GaAs (F-43m), interstitial O at the Ga core of the perfect 60° dislocation, Burgers vector 1/2⟨110⟩, line along ⟨110⟩, glide plane (111), core structure: glide set, with a 5/7 ring and a single period, one defect per 16.0 Å of line | r2SCAN meta-GGA (remark: this method missed its lab check in Si) | dislocation binding energy for a Fermi level 0.16 eV above the valence band maximum, positive if attractive 2.30 eV | dislocation binding energy for a Fermi level 0.72 eV above the valence band maximum, positive if attractive 2.30 eV